Computed values

| formula | symmetry | system | theory | remark | result |
|---|---|---|---|---|---|
| CaTi2Pt2 intermetallic | I4/mmm, tetragonal | - | PET-OMat-S (machine-learned potential) | - | lowest optical phonon at the zone centre (negative if imaginary) 107.9 cm⁻¹ |
| ordered In0.5Ga0.25Al0.25Sb0.5As0.25P0.25 | Cm, monoclinic | - | vdW-DF | - | formation energy -0.27 eV/atom |
| Ba3HfO9TiZr | P3m1, trigonal | under biaxial strain of +1% in the (0001) plane | hybrid DFT (HSE06) | - | calculated smallest direct gap 4.233 eV; energy relative to the unstrained cell 2.997 meV/atom; mean in-plane stress, positive in tension 3.413 GPa |
| IrGe2 (iridium germanide) | Fm-3m, cubic | - | DFT (r2SCAN) | - | phonon-limited resistivity at 300 K 22.3 μΩ cm |
| Ag2BaSSeSiTe2 | Cm, monoclinic | - | r2SCAN+D3(BJ) | doubtful: it includes the strain energy of another functional's geometry | formation energy -0.79 eV/atom |
| RbBeCl3 (rubidium beryllium chloride) | Cmc21, orthorhombic | ε_[001] = +0.8%, uniaxial | DFT (r2SCAN) | - | mean transverse strain -0.281 % |
| Cl3PSr3 | Pm-3m, cubic | - | GLLB-SC | - | mean electron effective mass 0.51 m_e |
| WTaRuNi intermetallic | Pmmm, orthorhombic | - | SCAN | - | volume 14.0 Å³/atom |
| LiAg intermetallic | Fd-3m, cubic | - | DFT (LDA) | - | density of states within about 0.2 eV of the Fermi level 0.319 states/eV per atom |
| GeLa3Te2 | P-3m1, trigonal | - | AM05 | - | volume 31.9 Å³/atom |
| ordered Zn0.5Mg0.5Se0.25Te0.75 | R3m, rhombohedral | ε_[11-20] = +1%, uniaxial | hybrid DFT (HSE06) | - | lowest optical phonon at the zone centre (negative if imaginary) 32.39 cm⁻¹ |
| PtIr2Cu3 intermetallic | P-6m2, hexagonal | +2.25% biaxial (0001) strain at constant perpendicular cell length | DFT (r2SCAN) | - | mean distance to the nearest neighbour 2.662 Å; shortest distance from Pt to its first shell of neighbours 2.699 Å; longest distance from Pt to its first shell of neighbours 2.734 Å |
| ordered Hg0.8Zn0.2Se0.4Te0.6 | Imm2, orthorhombic | - | PET-OMAD-S (machine-learned potential) | - | volume 30.8 Å³/atom |
| pseudocubic P4Si3 | P-43m, cubic | under biaxial strain of +1.5% in the (110) plane | PBEsol on HSE06 bands + SOC | - | electron mobility at 300 K (normal to the strained plane) 192.8 cm²/(V s); hole mobility at 300 K (mean over directions) 271.2 cm²/(V s); hole mobility at 300 K (in the strained plane, on average) 142.6 cm²/(V s); hole mobility at 300 K (normal to the strained plane) 528.5 cm²/(V s) |
| MgCd2ZnS4 | Pm | - | hybrid DFT (HSE06) | - | mean distance from S to its 4 nearest neighbours 2.476 Å |
| Nb2Ru3Co | R-3m | - | DFT (PBEsol) | - | bulk modulus 276 GPa |